Computed values

| formula | case | method | remark | result |
|---|---|---|---|---|
| 4-layer stack of BN in Ab Bc Cb Bc stacking | bottom-up stacking notation, uppercase anions | optB86b-vdW | not checked against measurements; this method probably binds layers somewhat too strongly | Eb per interface 25.21 meV/Å² |
| amorphous Al2O3 on amorphous SiO2 | O atom (bonded to 1 H at 0.96 Å and 1 Si at 1.61 Å with an angle of 117°; bonded to the added H; 1.8 Å into the amorphous SiO2 from the interface) at interstitial H (charge +1; 2.3 Å into the amorphous SiO2 from the interface) in a stack | PBEsol ΔSCF on HSE06 geometries | atoms' shifts narrowly missed their lab check; one small model of the interface; includes a wider rearrangement of the stack; includes this model's interface dipole | core-level shift (CLS) of O 1s from its mean binding energy inside the pristine (defect-free) amorphous Al2O3 0.86 eV; initial-state component of the O 1s binding-energy shift, referenced to the average peak position inside the pristine a-Al2O3 0.15 eV; core-hole screening part of the oxygen 1s XPS peak shift from the mean position inside the defect-free amorphous Al2O3 layer 0.71 eV |